optB88-vdW//r²SCAN+rVV10 predicts that the reaction Mo(NtBu)2(NMe2)* + H2 → MoH(NtBu)2* + HNMe2 on amorphous Al2O3 slab with a surface OH density of 7.2 nm⁻² after a single ligand exchange between (NtBu)2(NMe2)2Mo and O-H* giving O-Mo(NtBu)2(NMe2)* and Me2NH (slab cell with a surface area of 2.22 nm²) (remark: not checked against measurements; one patch of a glass that a learned potential made; the precursor's own reaction is doubtful; the slab has a lower form) has a transition-state energy relative to the adsorbed state of 1.33 eV, an apparent activation energy relative to the separated reactants of 1.23 eV, a reaction energy from the separated reactants to the adsorbed products of 0.20 eV, a reaction energy including product desorption, relative to the separated reactants of 1.48 eV and a desorption energy E_des of the gas-phase product of 1.29 eV.
RPBE//r²SCAN+rVV10 gives the reaction SiHCl3(g) → SiHCl2* + Cl* (dissociative adsorption; the two halves go to the two atoms of one dimer) at whichever two nearby dimer atoms give the lowest path (bare Si and bare Si) on clean Si(001)-2×1 treated in a periodic cell of four dimers (lateral cell area of 1.18 nm²) (remark: r2SCAN+rVV10 missed its lab check on barriers) a forward reaction barrier from the adsorbed state of 0.23 eV, a TS energy vs. separated reactants of 0.38 eV, an Ea,rev of 1.90 eV and an overall kinetic barrier (largest cumulative energy climb between any state and a later one) of 0.38 eV.
r²SCAN+rVV10 predicts that the reaction O-H* + Hf(MeCp)2Me(OMe) → O-Hf(MeCp)2(OMe)* + CH4 (Hf(MeCp)2Me(OMe) = methoxo(methyl)bis(methylcyclopentadienyl)hafnium) on SiOCH, modeled as methylated amorphous SiO2 with 2.8 Si-CH3 and 1.4 OH per nm² (slab cell with a surface area of 1.45 nm²) (remark: this method missed its lab check on barriers; one patch of a glass that a learned potential made; the slab may have a lower form) has a transition-state energy relative to the adsorbed state of 0.83 eV and an apparent activation energy relative to the separated reactants of -0.25 eV.
HSE06-D3(BJ)//r²SCAN+rVV10 predicts that the reaction Cl* + H* → HCl(g) (recombinative desorption) at neighbouring atoms of two dimers in one row (Si-Cl and Si-H) on otherwise clean Si(001)-2x1, the first atom's dimer partner being one Sb atom (lateral cell area of 2.36 nm²) (remark: r2SCAN+rVV10 missed its lab check on barriers; the saddle may be that of another motion) has an activation energy barrier (Ea) of 2.66 eV, a backward barrier from an intermediate of 0.16 eV and an energetic span δE, max(Ej − Ei) with state j after state i, desorption included of 2.94 eV.
optB88-vdW//r²SCAN+rVV10 gives the reaction N-H* + HfI4 → N-HfI3* + HI on β-Si3N4(0001) with 6.0 OH and 6.0 NH per nm² (1.50 nm² cell) (remark: r2SCAN+rVV10 missed its lab check on barriers; includes a surface proton's move; other bonds change too; the saddle may be that of another motion; the slab has a lower form) a transition-state energy relative to the adsorbed state of 2.27 eV.
RPBE//r²SCAN+rVV10 gives the etch step *Hf + *OH + HCl(g) → *Hf-Cl + H2O(g) (HCl turning OH into H2O; once the site has reacted with 1 HCl) on bare monoclinic HfO2(-111) (1.31 nm² cell) (remark: not checked against measurements; a barrierless path may exist) an intrinsic barrier from the adsorbed state of 0.13 eV, an ETS relative to the separated reactants of 0.15 eV and a reverse reaction barrier with the products still adsorbed of 0.33 eV.
rev-vdW-DF2//r²SCAN+rVV10 predicts that the reaction BH* → B* + H* (decomposition of an adsorbed fragment; the group's H moves to a surface Ge atom that is three or more bonds from its site) bridging neighbouring atoms of two dimers in one row (Ge and Ge) on Si(001) 2×1 surface with the first layer replaced by Ge, without co-adsorbates (lateral cell area of 2.36 nm²) (remark: r2SCAN+rVV10 missed its lab check on barriers; a lower path may exist; a spin crossing wasn't calculated; a state with two lone dangling bonds may have a lower, spin-polarized form; the reference surface relaxed to a lower form; the surface rearranged as it relaxed) has an activation energy barrier (Ea) of 2.40 eV.
HSE06-D3(BJ)//r²SCAN+rVV10 predicts that the reaction O-H* + MoO2Cl2 → O-MoO2Cl* + HCl (first ligand exchange) on 4H-SiC(0001), with one OH on each top Si atom (0.98 nm² cell) (remark: r2SCAN+rVV10 missed its lab check on barriers; a higher saddle may lie on the way; on the hexagonally stacked one of this polytype's two terraces) has a forward reaction barrier from the adsorbed state of 0.67 eV, a TS energy vs. separated reactants of 0.15 eV, a reverse activation barrier measured from the adsorbed final state of 0.93 eV and an energetic span δE, max(Ej − Ei) with state j after state i, desorption included of 0.67 eV.
RPBE//r²SCAN+rVV10 gives the reaction Mo(NtBu)2(NMe2)2 → C12H29MoN4* + H* (by C-H scission; Mo(NtBu)2(NMe2)2 = bis(tert-butylimido)bis(dimethylamido)molybdenum) on bare Ru(0001) (1.57 nm² cell) (remark: r2SCAN+rVV10 missed its lab check on barriers) a transition-state energy relative to the adsorbed state of 0.51 eV and an apparent activation energy relative to the separated reactants of 1.07 eV.
rev-vdW-DF2//r²SCAN+rVV10 predicts that the etch step CHF3(g) → CHF2 (on 1 O) + F (on 2 Zn) (CHF3 breaking its C-F bond) on bare wurtzite ZnO(10-10) (1.34 nm² cell) (remark: not checked against measurements; a lower path may exist) has a ΔE‡ relative to the adsorbed reactants of 1.95 eV, an ETS (relative to separated reactants) of 1.52 eV, an Ea,rev of 2.43 eV and an Ea,overall (largest value of later-state energy minus earlier-state energy) of 1.95 eV.
rev-vdW-DF2 on r²SCAN+rVV10 geometries gives the reaction Zr-O + H2O → Zr-OH + H-O of one molecule with one Zr-O bond in ZrSiO4 in non-crystalline form (at the bond site of the lowest-energy saddle point identified) (remark: barely checked against measurements; a learned potential made the glass; probably about 0.2 eV too low, to judge by coupled cluster on molecules; the search is unsure in glasses with a metal; the attacked bond doesn't fully break) a ΔE‡ relative to the molecule's lowest minimum beside the bond of 0.33 eV.
r²SCAN+rVV10 gives the reaction O-H* + GaMe3 → O-GaMe2* + CH4 (first ligand exchange) on hydroxylated monoclinic ZrO2(-111), with 2.3 terminal OH, 2.3 bridging OH and 2.3 H2O per nm² (1.33 nm² cell) (remark: this method missed its lab check on barriers; other bonds change too) a forward reaction barrier from the adsorbed state of 0.74 eV and an energetic span δE, max(Ej − Ei) with state j after state i, desorption included of 0.74 eV.